{"formula": "TlTeS", "sg": "P21/c", "xc": "PBEsol+D3(BJ)", "remark": "doubtful: it includes the strain energy of another functional's geometry", "E_form [eV/atom]": -0.1}
{"formula": "Hf3PtSe8", "sg": "P-3m1", "xc": "r²SCAN+rVV10", "remark": "doubtful: it includes the strain energy of another functional's geometry", "E_form [eV/atom]": -1.3}
{"formula": "HfZrO6", "sg": "Pm", "xc": "rev-vdW-DF2", "E_form [eV/atom]": -2.7}
{"formula": "CoInAl2", "sg": "Cmcm", "xc": "r²SCAN+rVV10", "E_form [eV/atom]": -0.2}